First-principles data

DFT-LDA gives Ca2SnTe3 (Immm) a bulk elastic modulus of 46 GPa.
SevenNet-l3i5+D3(BJ) (machine-learned potential) gives Y3Sc4N7 (I4mm) a bulk elastic modulus of 182 GPa.
r2SCAN meta-GGA predicts that H4NCl (P-43m) has a bulk elastic modulus of 27 GPa. Measurements on H4NCl (solid, Pm-3m) find a bulk modulus of 17 GPa (single crystal, 250 K, single-crystal elastic constants).
r2SCAN meta-GGA predicts that FeCoPd2AsP (I212121) has a bulk elastic modulus of 176 GPa.